Calculations on the lanthanum lead tin sulfide La2PbSnS6 (P21/c, monoclinic) (ε_[100] = -2.4%, uniaxial) with GGA-PBEsol yield a density of states within about 0.4 eV of the Fermi level of 0.217 states/eV per atom, an energy relative to the unstrained cell of 2.119 meV/atom and a uniaxial stress, positive in tension of -1.126 GPa.
Calculations on the barium hafnium tin oxide Ba3HfSn2O9 (P4/mmm, tetragonal) with SevenNet-l3i5 (machine-learned potential) yield a bulk modulus of 146 GPa.